Compound & Space group & Theory & Remark & Result \\
\hline
In2BP3 & I-4m2 & PET-OMAD-S (machine-learned potential) & - & stiffness matrix element C44 40.83 GPa; isotropic Poisson ratio (VRH) 0.309; calculated Vickers hardness (empirical relation) 5.635 GPa; polycrystalline longitudinal sound velocity 5.413 km s⁻¹; S-wave velocity of the polycrystalline material 2.845 km s⁻¹; Debye characteristic temperature from elastic data 348.9 K \\
PbHg4Se2Te3 & I-4m2 & DFT-LDA & - & cell volume per atom 32.4 Å³ per atom \\
RbGeSbBr6 & P312 & DFT (PBEsol) & without LO-TO splitting & ω_max(Γ) 190 cm^-1 \\
CaO2 & C2/c & HSE06 hybrid DFT & - & theoretical energy gap 5.17 eV \\
VRh & Pm-3m & BLYP & - & ΔE_f -0.21 eV/atom \\
Ba2Mg4Se5S & C2 & HSE06 hybrid DFT & - & cell volume per atom 25.8 Å³ per atom \\
MnRuNiAl & F-43m & SCAN+rVV10 & - & cell volume per atom 12.4 Å³ per atom \\
TaW2N3 & R32 & DFT-LDA & - & theoretical energy gap 0.00 eV \\
CdSnGe2O6 & R3 & RPA@r²SCAN & - & ΔE_f -1.59 eV/atom \\
InGaAl2Sb3As & Cm & HSE06 hybrid DFT & - & theoretical energy gap 1.19 eV \\
CdB2O4 & Cccm & r²SCAN+D3(BJ) & doubtful & directional harmonic mean hole mass ⟨1/m_h*⟩⁻¹ 1.699 m_0 \\
ZrNiAs & P63/mmc & AM05 & - & ΔE_f -0.95 eV/atom \\